Computed values

Within optB88-vdW, a two-dimensional (2D) nanosheet of monoclinic TaWSe₄ (C2/m, monoclinic) (2 layers thick) is found to have a cleavage energy of 0.43 J/m2.